Simulation summary

| formula | space group | system | method | remark | result |
|---|---|---|---|---|---|
| (0 0 1)-oriented Ag2In surface | #62 | 13.2 Å slab | DFT (PBEsol) | - | density of states within about 0.2 eV of the Fermi level 0.375 states/eV per atom |
| Y4RuCu3 | P4/mmm | (110) surface, 12.0 Å film | DFT-LDA | - | density of states within about 0.2 eV of the Fermi level 0.880 states/eV per atom |
| Co2NiAgAl4 | #65 | - | BEEF-vdW | - | density of states within about 0.2 eV of the Fermi level 0.489 states/eV per atom |
| Pd2AuZn | - | (110) film, about 9 Å thick, with Ag for the outermost Au | vdW-DF3-opt2 | - | density of states within about 0.2 eV of the Fermi level 0.268 states/eV per atom |
| SrNi2Ge2 | I4/mmm | (101) surface, 7.6 Å film | HISS | - | density of states within about 0.2 eV of the Fermi level 0.416 states/eV per atom |
| PdGa3 | - | slab model of the (100) surface, approximately 8 Å thick, with Cd on the outermost Ga sites | HSE06 hybrid DFT | - | density of states within about 0.2 eV of the Fermi level 0.312 states/eV per atom |
| (1 1 0)-oriented CaYPt2 surface | #225 | 12.1 Å slab | r2SCAN meta-GGA | doubtful | density of states within about 0.2 eV of the Fermi level 0.549 states/eV per atom |
| (0 1 0)-oriented YHf5N6 surface | #12 | 4.8 Å slab | DFT (PBEsol) | - | density of states within about 0.2 eV of the Fermi level 0.580 states/eV per atom |
| (1 1 0)-oriented Zr4CoAg surface | #123 | 6.8 Å slab | HSE06 hybrid DFT | - | density of states within about 0.2 eV of the Fermi level 0.598 states/eV per atom; largest spin moment on one atom 1.814 μB |
| (1 0 0)-oriented La3Cu2Sn2 surface | #71 | 10.9 Å slab | HSE06 hybrid DFT | - | density of states within about 0.2 eV of the Fermi level 0.597 states/eV per atom; spin polarisation near the Fermi level 42.17 %; largest spin moment on one atom 0.338 μB |
| NbNiAs | - | slab model of the (100) surface, approximately 9 Å thick, with P on the outermost As sites | DFT-LDA | - | density of states within about 0.2 eV of the Fermi level 0.580 states/eV per atom |
| (1 1 0)-oriented MgSc3Ni2 surface | #123 | 4.4 Å slab | DFT (PBEsol) | - | density of states within about 0.2 eV of the Fermi level 0.909 states/eV per atom |
| Ir4Rh5 | I4/mmm | - | r2SCAN meta-GGA | - | density of states within about 0.2 eV of the Fermi level 0.997 states/eV per atom |
| (1 0 1)-oriented CrPt5 surface | #123 | 10.6 Å slab | MGGAC | - | density of states within about 0.2 eV of the Fermi level 0.987 states/eV per atom; spin polarisation near the Fermi level 30.48 %; largest spin moment on one atom 3.457 μB |
| Fe2NiTe2 | #72 | - | r2SCAN+rVV10 | - | density of states within about 0.2 eV of the Fermi level 0.625 states/eV per atom; spin polarisation near the Fermi level -32.10 %; largest spin moment on one atom 3.133 μB |
| (0 0 1)-oriented Ag3In2Sn2 surface | #12 | 9.6 Å slab | HSE06 hybrid DFT | doubtful | density of states within about 0.2 eV of the Fermi level 0.317 states/eV per atom |